Calculated properties

* 4H-silicon carbide, F_C-V_Si, 4H polytype, charge -2, spin 1/2, on the hexagonal site of Si and the quasi-cubic site of C, about C1 symmetry, nucleus: C with 3 Si at 1.78 to 1.79 Å, 3.35 Å from the atom with the most spin: PBEsol on HSE06 geometries isotropic ¹³C hyperfine coupling a 29.5 MHz, axial ¹³C hyperfine coupling b (A∥ = a + 2b) 10.1 MHz, net spin on the atom (in its Voronoi cell) 0.116 electrons
* cubic diamond (carbon), Cl_C, charge +1, spin 1, about C2v symmetry, nucleus: C with 4 C at 1.53 to 1.56 Å, 2.55 Å from the atom with the most spin, mean of 2 alike: PBEsol on HSE06 geometries isotropic ¹³C hyperfine coupling a 6.72 MHz, axial ¹³C hyperfine coupling b (A∥ = a + 2b) -0.42 MHz, net spin on the atom (in its Voronoi cell) 0.015 electrons